Calculated properties

* bare monoclinic ZrO2(-111), surface Zr atom (bonded to 6 O, and to Cl of the adsorbate; 1.3 Å below the adsorbate-free surface's top heavy atom; one of 4 alike) beside reacted WCl6 (split into Cl5W (on O and Zr) and Cl (on Zr)), coverage 0.75 per nm²: r2SCAN ΔSCF on r2SCAN+rVV10 geometries (remark: its lab check passed, but had no case like this; its calibration, in a metal, may not carry over; other products may be lower; less sure for a transition metal in a compound) core-level Zr 3d5/2 binding energy (from the vacuum level of the adsorbate-free surface, calibrated to one measured line) 186.74 eV